{"compound": "initially bare Al(110), then modified (added Br: 4.4 per nm²)", "system": "recoil ejection of AlBr from the surface, kick along the outward normal to the group AlBr as a whole with ligands that it shared with its neighbours, which has 7 Al-Al and 1 Br-Al bonds to the surface and whose Al lies 2.40 Å below the highest atom, 0.90 nm² cell at 0 K", "method": "r2SCAN molecular dynamics", "remark": "not checked against measurements", "estimated outward kinetic energy Ek retained by AlBr after ejection by a recoil of 2.917 eV [eV]": 0.08, "estimated outward kinetic energy Ek retained by AlBr after ejection by a recoil of 3.263 eV [eV]": 0.36, "estimated outward kinetic energy Ek retained by AlBr after ejection by a recoil of 4.011 eV [eV]": 1.00}